First-principles data

crystal, symmetry, system, theory, remark, result
TaB2, P6/mmm, Ru migration by the interstitial mechanism, RPBE on r²SCAN geometries, not checked against measurements, "migration energy in the (001) plane 3.91 eV; upper bound on the migration barrier for three-dimensional diffusion 4.07 eV; highest saddle-point energy along the Ru diffusion path relative to bulk Ru 9.82 eV; energy of the true interstitial relative to the lowest-energy configuration, in which it occupies a host site 3.71 eV; direct interstitial hopping barrier (no intermediate substitutional configuration) 0.20 eV"
NbC, Fm-3m, "Sn migration by the vacancy mechanism, on Nb's site, paired with a vacancy of Nb", DFT (r2SCAN), not checked against measurements; an upper bound; activation energies built on it missed their lab check, "Em (3D) 4.72 eV; highest saddle-point energy for solute jumps, relative to the most stable solute–vacancy pair 1.76 eV"
diffusion of the interstitial C along the coincidence interface of Al3Sc(111) with Si-terminated 3C-SiC(111), -, "matched at 4:13 surface cells, rotated by 13.9°, SiC strained by 4.1% and 4.1%", RPBE, the same calculation in r2SCAN missed its lab check; an idealized interface, "activation energy for migration along [10-1] 1.70 eV; activation energy for migration along [-12-1] 1.70 eV; lowest-direction migration energy relative to bulk -0.05 eV; migration barrier in the easiest direction minus the bulk's, plus the segregation energy -0.66 eV"
IrO2 (iridium dioxide), "P4_2/mnm, #136", "vacancy-mediated Ca diffusion, on the Ir sublattice, in a pair with one Ir vacancy", optB86b-vdW on r²SCAN geometries, not checked against measurements; a structure wasn't relaxed in its final electronic state; activation energies built on it missed their lab check, "Em (3D) 4.44 eV; highest saddle-point energy for solute jumps, relative to the most stable solute–vacancy pair 1.82 eV"